- Y3Fe2Si3 in Cmcm: r²SCAN log moment slope with log volume 1.17, hydrostatic bulk modulus 91.7 GPa
- tetragonal intermetallic CrMn₂Fe in P4/mmm: r²SCAN log moment slope with log volume 1.09, hydrostatic bulk modulus 108 GPa
- monoclinic cobalt germanide Co₅Ge₃ in C2/c: r²SCAN log moment slope with log volume 2.90, hydrostatic bulk modulus 150 GPa
- tetragonal intermetallic MnGa in I4/mmm: r²SCAN log moment slope with log volume 0.74, hydrostatic bulk modulus 75.1 GPa
- tetragonal zirconium palladium germanide Zr₄PdGe in P4/mcc: r²SCAN log moment slope with log volume 1.77, hydrostatic bulk modulus 127 GPa
- trigonal intermetallic Mn₂Ni₄Zn₃ in P3̄m1: r²SCAN log moment slope with log volume 0.49, hydrostatic bulk modulus 151 GPa
- hexagonal Sc₄AuC₂S in P6̄m2: r²SCAN log moment slope with log volume 2.14, hydrostatic bulk modulus 121 GPa
- La8SnBi5 in I-4: r2SCAN+rVV10 log moment slope with log volume 2.17, hydrostatic bulk modulus 52.0 GPa
- tetragonal strontium iridium tin nitride Sr₅IrSnN₂ in P4/mmm: r2SCAN+rVV10 log moment slope with log volume 0.28, hydrostatic bulk modulus 51.4 GPa
- tetragonal intermetallic RhPd₄Pt₄ in I4/mmm: r²SCAN log moment slope with log volume 2.85, hydrostatic bulk modulus 219 GPa
- tetragonal intermetallic ScCrPd₄Ga₂ in P4/mmm: r²SCAN log moment slope with log volume 0.49, hydrostatic bulk modulus 147 GPa
- orthorhombic intermetallic Sc₃Zn₃Ga in Imm2: r²SCAN log moment slope with log volume -1.07, hydrostatic bulk modulus 80.5 GPa
- tetragonal intermetallic MnPdCu₂ in P4/mmm: r²SCAN log moment slope with log volume 0.15, hydrostatic bulk modulus 150 GPa
- Ce2Fe2O3S2 in I4/mmm: r²SCAN log moment slope with log volume 0.34, hydrostatic bulk modulus 86.2 GPa
- tetragonal Ti₂CoPdCu₂Al₂ in P4̄m2: r²SCAN log moment slope with log volume 1.44, hydrostatic bulk modulus 157 GPa
- monoclinic strontium calcium tantalum oxide Sr₂CaTaO₆ in P2₁/c: r²SCAN log moment slope with log volume 0.22, hydrostatic bulk modulus 117 GPa
- cubic cobalt indium antimonide CoInSb in F4̄3m: r²SCAN log moment slope with log volume 13.3, hydrostatic bulk modulus 73.0 GPa
- monoclinic intermetallic Ba₈SrGa₂ in C2/m: r²SCAN log moment slope with log volume 0.48, hydrostatic bulk modulus 11.3 GPa
- tetragonal barium aluminum sulfide Ba₃AlS₅ in I4/mcm: r2SCAN+rVV10 log moment slope with log volume 0.08, hydrostatic bulk modulus 44.0 GPa
- orthorhombic intermetallic Ba₄ZnGa₃ in Pmm2: r²SCAN log moment slope with log volume 3.82, hydrostatic bulk modulus 24.9 GPa
- tetragonal intermetallic NiPt₄ in I4/m: r²SCAN log moment slope with log volume 1.75, hydrostatic bulk modulus 250 GPa
- orthorhombic iron gold oxide Fe₃AuO in Cmcm: r²SCAN log moment slope with log volume 0.40, hydrostatic bulk modulus 157 GPa
- trigonal intermetallic Mn₄Fe₂Ga₃ in P3̄m1: r²SCAN log moment slope with log volume 0.76, hydrostatic bulk modulus 99.3 GPa
- monoclinic FeSbTe in P2₁/c: r²SCAN log moment slope with log volume 4.29, hydrostatic bulk modulus 66.5 GPa
- orthorhombic intermetallic TaNbVMo in Imm2: r²SCAN log moment slope with log volume 18.9, hydrostatic bulk modulus 190 GPa
- tetragonal intermetallic FeNi₂Al₃ in P4/mmm: r²SCAN log moment slope with log volume 4.36, hydrostatic bulk modulus 156 GPa
- tetragonal europium palladium silicide EuPd₂Si₂ in I4/mmm: r²SCAN log moment slope with log volume 0.08, hydrostatic bulk modulus 114 GPa
- tetragonal yttrium manganese ruthenium phosphide YMnRuP₂ in I4̄m2: r²SCAN log moment slope with log volume 1.13, hydrostatic bulk modulus 139 GPa
- tetragonal intermetallic HfTi₃Fe₂ in P4/mmm: r²SCAN log moment slope with log volume 4.36, hydrostatic bulk modulus 108 GPa
- rhombohedral intermetallic Sc₃Co₂Ni₇ in R3̄m: r²SCAN log moment slope with log volume 1.26, hydrostatic bulk modulus 163 GPa
- Fe6ZnInN2 in R-3m: r²SCAN log moment slope with log volume 0.97, hydrostatic bulk modulus 158 GPa
- tetragonal HfFeBC in P4/nmm: r²SCAN log moment slope with log volume 1.52, hydrostatic bulk modulus 228 GPa